DFT results

At the HISS + one-dimensional multiphonon theory with HSE06 coupling level, Sc on Hf's site next to a vacancy of O in HfZrO4 (space group Pc) (on the O site with 2 Hf + 1 Zr neighbours at a mean 2.11 Å, net spin 1 μB at charge -2 and 0 μB at charge -3, in a metastable form at charge -2) (remark: the pair isn't bound at some charges; depends on where the coupling is taken; such values missed their lab check badly, and real capture can be far faster) shows a direct multiphonon electron capture cross-section at 300 K, charge state -2 of 2.2e-17 cm². At the HISS + one-dimensional multiphonon theory with HSE06 coupling level, Y-site Sn (SnY) in bixbyite yttria (on the Y site with 6 O neighbours at a mean 2.28 Å, net spin 1 μB at charge -2 and 0 μB at charge -3) (remark: one charge is never the lowest (negative U); depends on where the coupling is taken; such values missed their lab check badly, and real capture can be far faster) shows a direct multiphonon electron capture cross-section at 300 K, charge state -2 of 3.9e-22 cm². At the HISS + one-dimensional multiphonon theory with HSE06 coupling level, Ti-site Mn (MnTi) in rutile (titanium dioxide) (net spin 4 μB at charge -1 and 5 μB at charge -2) (remark: depends on the cell's size; such values missed their lab check badly, and real capture can be far faster) shows a direct multiphonon electron capture cross-section at 300 K, charge state -1 of 1e-15 cm². According to DD-r2SCAN + one-dimensional multiphonon theory with HSE06 coupling, the Be–Mg complex (BeSi–MgSi) in 4H-silicon carbide (on the quasi-cubic site of Si and the quasi-cubic site of Si, net spin 0 μB at charge -2 and 1 μB at charge -3, in a metastable form at charge -3) (remark: the spin is unsure; the pair isn't bound at some charges; from an extrapolated curve; other routes probably dominate; such values missed their lab check badly, and real capture can be far faster) has a direct multiphonon hole capture cross-section at 300 K, charge state -3 of 3.6e-19 cm². At the DD-r2SCAN + one-dimensional multiphonon theory with HSE06 coupling level, the Zn–Si complex (Zn_Si–Siᵢ) in silicon (net spin 0 μB at charge +2 and 1 μB at charge +1) (remark: it has rearranged away from the named sites; other routes probably dominate; such values missed their lab check badly, and real capture can be far faster) shows a direct multiphonon hole capture cross-section at 300 K, charge state +1 of 7.7e-24 cm². According to HSE06 + one-dimensional multiphonon theory, Co on Ti's site in tetragonal SrTiO3 (space group I4/mcm) (net spin 4 μB at charge -1 and 3 μB at charge -2) (remark: a real capture probably passes through an excited state; depends on the cell's size; may include a distortion of the host itself; such values missed their lab check badly, and real capture can be far faster) has a direct multiphonon electron capture cross-section at 300 K, charge state -1 of 1.8e-16 cm², a direct multiphonon electron capture cross-section at 150 K, charge state -1 of 1.5e-16 cm², a direct multiphonon electron capture cross-section at 450 K, charge state -1 of 2.5e-16 cm², a direct multiphonon electron capture coefficient at 300 K for the defect in charge state -1 of 2.1e-09 cm³/s and a local Arrhenius activation energy of the electron-capture cross-section σn at about 300 K, trap charge -1 before capture of 0.02 eV. According to DD-r2SCAN + one-dimensional multiphonon theory with HSE06 coupling, Sn-site Y (YSn) in cassiterite (tin dioxide) (net spin 2 μB at charge +1 and 1 μB at charge 0) (remark: from an extrapolated curve; such values missed their lab check badly, and real capture can be far faster) has a direct multiphonon hole capture cross-section at 300 K, charge state 0 of 1.1e-14 cm². At the HISS + one-dimensional multiphonon theory with HSE06 coupling level, Zr on Si's site next to a vacancy of Si in α-quartz SiO2 (space group P3221) (net spin 1 μB at charge +1 and 0 μB at charge 0) (remark: the carrier changes its orbital on the way; from an extrapolated curve; near or past the s-wave limit, so it only shows fast capture; such values missed their lab check badly, and real capture can be far faster) shows a direct multiphonon hole capture cross-section at 300 K, charge state 0 of 1.2e-14 cm². According to DD-r2SCAN + one-dimensional multiphonon theory with HSE06 coupling, the Si–H complex (Si_Al–Hᵢ) in alpha-aluminum oxide (space group R-3c, no. 167) (net spin 1 μB at charge +1 and 0 μB at charge 0, in a metastable form at charge 0) (remark: one charge is never the lowest (negative U); other routes probably dominate; such values missed their lab check badly, and real capture can be far faster) has a direct multiphonon electron capture cross-section at 300 K, charge state +1 of 6.6e-17 cm². At the HSE06 + one-dimensional multiphonon theory level, the Ca–Mn complex (CaGa–MnGa) in gallium nitride (net spin 4 μB at charge -1 and 5 μB at charge -2) (remark: the pair isn't bound at some charges; from an extrapolated curve; other routes probably dominate; such values missed their lab check badly, and real capture can be far faster) shows a direct multiphonon hole capture cross-section at 300 K, charge state -2 of 2.9e-24 cm², a direct multiphonon hole capture cross-section at 450 K, charge state -2 of 2e-23 cm², a hole capture coefficient Cp at 300 K by direct multiphonon capture, initial charge state -2 of 2.9e-17 cm³/s and a local Arrhenius activation energy of the cross-section for capturing a hole at charge -2, near 300 K of 0.09 eV. At the HSE06 + one-dimensional multiphonon theory level, W in an interstitial position (Wᵢ) in gallium arsenide (net spin 1 μB at charge +1 and 0 μB at charge 0) (remark: other routes probably dominate; such values missed their lab check badly, and real capture can be far faster) shows a direct multiphonon electron capture cross-section at 300 K, charge state +1 of 2e-16 cm², a direct multiphonon electron capture cross-section at 150 K, charge state +1 of 3e-17 cm², a direct multiphonon electron capture cross-section at 450 K, charge state +1 of 5.5e-16 cm², a direct multiphonon electron capture coefficient at 300 K for the defect in charge state +1 of 9.5e-09 cm³/s and a local Arrhenius activation energy of the electron-capture cross-section σn at about 300 K, trap charge +1 before capture of 0.07 eV. According to HISS + one-dimensional multiphonon theory with HSE06 coupling, As on In's site in zinc-blende InP (space group F-43m) (net spin 1 μB at charge +1 and 0 μB at charge 0) (remark: from an extrapolated curve; such values missed their lab check badly, and real capture can be far faster) has a direct multiphonon electron capture cross-section at 300 K, charge state +1 of 1.9e-15 cm².